DFT results

Formula, Space group, Case, Method, Remark, Result
trigonal cadmium diarsenide, "P3̄m1, no. 164", -, LDA+SOC, -, electronic DOS in a window of about ±0.2 eV centered on the Fermi energy 0.354 states/eV per atom; Fermi velocity averaged over the Fermi surface 8.364 10⁵ m/s
rhombohedral Bi₂CuRuO₆, "R3, no. 146", at 6 GPa, DFT (PBEsol), not the ground state, electronic DOS in a window of about ±0.2 eV centered on the Fermi energy 0.542 states/eV per atom; DOS spin polarization near EF -11.11 %; maximum local spin moment 0.958 μB
orthorhombic Sn₂Cd₂HgTe₅, "Imm2, no. 44", on the lattice of HgPb2Sn2Te5, r2SCAN meta-GGA, -, electronic DOS in a window of about ±0.2 eV centered on the Fermi energy 0.272 states/eV per atom
Y2GaSb4, P-4m2, -, optPBE-vdW, -, electronic DOS in a window of about ±0.2 eV centered on the Fermi energy 0.423 states/eV per atom
orthorhombic TiZr₂VN₄, "Cmmm, no. 65", on the lattice of HfZr2TiN4, mTASK, doubtful, electronic DOS in a window of about ±0.2 eV centered on the Fermi energy 0.224 states/eV per atom; DOS spin polarization near EF -71.55 %; maximum local spin moment 2.473 μB
monoclinic Sb₂AsS₂, "C2/m, no. 12", at 3 GPa, DFT-LDA, -, electronic DOS in a window of about ±0.2 eV centered on the Fermi energy 0.047 states/eV per atom
NbH, Cccm, -, vdW-DF3-opt2, -, electronic DOS in a window of about ±0.2 eV centered on the Fermi energy 0.285 states/eV per atom; Fermi velocity averaged over the Fermi surface 6.314 10⁵ m/s
Ca2AgSn, P4/mmm, -, BLYP, -, electronic DOS in a window of about ±0.2 eV centered on the Fermi energy 0.435 states/eV per atom
trigonal MoTa₂Se₄Te₂, "P3m1, no. 156", -2.4% uniaxial strain along [11-20], DFT-LDA, -, electronic DOS in a window of about ±0.2 eV centered on the Fermi energy 0.649 states/eV per atom
cubic CdNaCs₂F₆, "Fm3̄m, no. 225", -, N12, "doubtful: the average over energy may be far from the value at the Fermi level itself, and can even change the other way", electronic DOS in a window of about ±0.2 eV centered on the Fermi energy 0.893 states/eV per atom
W3Mn, Cmmm, -, DFT (PBEsol), -, electronic DOS in a window of about ±0.2 eV centered on the Fermi energy 0.661 states/eV per atom; Fermi velocity averaged over the Fermi surface 4.766 10⁵ m/s; DOS spin polarization near EF 30.43 %; Voigt–Reuss–Hill shear modulus 131.6 GPa; polycrystalline Young's modulus (Hill) 343.6 GPa; maximum local spin moment 1.667 μB
monoclinic TiW₂Ta, "C2/m, no. 12", -, r2SCAN meta-GGA, -, "electronic DOS in a window of about ±0.2 eV centered on the Fermi energy 1.052 states/eV per atom; Fermi velocity averaged over the Fermi surface 4.636 10⁵ m/s; directionally averaged bare plasma frequency 6.886 eV; bulk resistivity × MFP, directional mean 5.936 10⁻¹⁶ Ω m²"